First-principles data

| formula | space group | method | calculated density [g/cm³] | cohesive energy [eV atom⁻¹] |
|---|---|---|---|---|
| KNaCuAs | Pmmn | r2SCAN meta-GGA | 3.42 | 2.60 |